Simulation summary

trigonal HfMn8Al3 (space group P3m1, #156)
functional: r2SCAN meta-GGA
computed band gap with spin-orbit coupling: 0.00 eV

PtRh3Te8 (space group C2/m)
functional: r2SCAN+rVV10
computed band gap with spin-orbit coupling: 0.00 eV

Eu2BiFeO7 (space group Imma)
functional: r2SCAN+U
computed band gap with spin-orbit coupling: 0.00 eV

tetragonal CuAu8 (space group I4/mmm, #139)
functional: r2SCAN meta-GGA
computed band gap with spin-orbit coupling: 0.00 eV

CuAg4Au5 (space group P4/mmm)
functional: r2SCAN meta-GGA
computed band gap with spin-orbit coupling: 0.00 eV

hexagonal V4GeC2Sb (space group P-6m2, #187)
functional: r2SCAN meta-GGA
computed band gap with spin-orbit coupling: 0.00 eV

Hf5ZnBi3 (space group P63/mcm)
functional: r2SCAN meta-GGA
computed band gap with spin-orbit coupling: 0.00 eV

orthorhombic ScHf2Zr (space group Imm2, #44)
functional: r2SCAN meta-GGA
computed band gap with spin-orbit coupling: 0.00 eV

rhombohedral Cs4PmAc3S8 (space group R-3m, #166)
functional: r2SCAN+rVV10
remark: 4f levels left out
computed band gap with spin-orbit coupling: 2.69 eV

orthorhombic BaSrAuZn (space group Amm2, #38)
functional: r2SCAN meta-GGA
computed band gap with spin-orbit coupling: 0.00 eV

Ba3Ag2Sn4 (space group C2/m)
functional: r2SCAN meta-GGA
computed band gap with spin-orbit coupling: 0.00 eV

monoclinic HfTe3 (space group P2_1/m, #11)
functional: HSE06 hybrid DFT
computed band gap with spin-orbit coupling: 0.00 eV